Pd5Sr4P5 (Cmcm, no. 63) | DFT-r2SCAN | reflectivity at 450 nm: 35 % | reflectivity at 550 nm: 37 % | reflectivity at 633 nm: 41 % | reflectivity at 650 nm: 41 %